the gas-phase reaction LaCl2 → LaCl + Cl by PBE0-D3(BJ) -> La-Cl bond length to the leaving ligand in the reactant 2.543 Å, cumulative Wiberg-Mayer bond order of the leaving ligand to the remaining fragment 1.11, relaxed bond stiffness (inverse compliance) of the bond being cleaved 169 N/m, Bader charge of the leaving ligand in the reactant -0.70 e, vertical bond dissociation energy, electronic energy only 514 kJ/mol